First-principles data

Q: What does r²SCAN give for Ga$_{4}$ZnNi$_{3}$La$_{2}$ [No. 115]?
A: The reflectance (450 nm) is 47 %, the reflectance (550 nm) is 52 %, the reflectance (633 nm) is 60 % and the reflectance (650 nm) is 61 %.

Task: estimate the r²SCAN result for MgYSi$_{2}$ [No. 62].
Answer: reflectance (450 nm) 48 %, reflectance (550 nm) 49 %, reflectance (633 nm) 49 % and reflectance (650 nm) 49 %

Q: What does r²SCAN give for Rh6ZnP4 [P-6m2]?
A: The reflectance (450 nm) is 48 %, the reflectance (550 nm) is 46 %, the reflectance (633 nm) is 46 % and the reflectance (650 nm) is 46 %.

Q: What does r²SCAN give for Ga$_{4}$Cu$_{2}$NiCa [No. 166]?
A: The reflectance (450 nm) is 51 %, the reflectance (550 nm) is 48 %, the reflectance (633 nm) is 57 % and the reflectance (650 nm) is 60 %.

Q: What does r²SCAN give for ScPtRa$_{2}$O$_{6}$ [No. 225]?
A: The reflectance (450 nm) is 16 %, the reflectance (550 nm) is 14 %, the reflectance (633 nm) is 11 % and the reflectance (650 nm) is 10 %.

Q: What does r²SCAN give for SnPt$_{2}$Mg$_{8}$ [No. 12]?
A: The reflectance (450 nm) is 65 %, the reflectance (550 nm) is 69 %, the reflectance (633 nm) is 67 % and the reflectance (650 nm) is 67 %.

Q: What does r²SCAN give for Hf4InGeC2 [P-6m2]?
A: The reflectance (450 nm) is 46 %, the reflectance (550 nm) is 50 %, the reflectance (633 nm) is 54 % and the reflectance (650 nm) is 54 %.

Task: estimate the r²SCAN result for Ba2Ag7In [P-4m2].
Answer: reflectance (450 nm) 69 %, reflectance (550 nm) 69 %, reflectance (633 nm) 70 % and reflectance (650 nm) 70 %

Task: estimate the r²SCAN result for Ir$_{2}$MnCr [No. 123].
Answer: reflectance (450 nm) 66 %, reflectance (550 nm) 62 %, reflectance (633 nm) 59 % and reflectance (650 nm) 59 %

Q: What does r²SCAN give for LaRu2AsN [Cmcm]?
A: The reflectance (450 nm) is 48 %, the reflectance (550 nm) is 53 %, the reflectance (633 nm) is 54 % and the reflectance (650 nm) is 53 %.

Q: What does r²SCAN give for NiBa$_{2}$C$_{2}$ [No. 164]?
A: The reflectance (450 nm) is 37 %, the reflectance (550 nm) is 36 %, the reflectance (633 nm) is 34 % and the reflectance (650 nm) is 33 %.

Q: What does r²SCAN give for SnAg$_{5}$Y$_{6}$ [No. 71]?
A: The reflectance (450 nm) is 36 %, the reflectance (550 nm) is 43 %, the reflectance (633 nm) is 46 % and the reflectance (650 nm) is 47 %.